Calculated properties

| Crystal | Case | Method | Remark | Energy of mixing from HfPt2S6 and HfZr2S6 as such sheets [meV/atom] |
|---|---|---|---|---|
| HfZrPtS6 | two-dimensional crystal | r2SCAN | doubtful: the cell and its end members may not have kept one structure | 45.34 |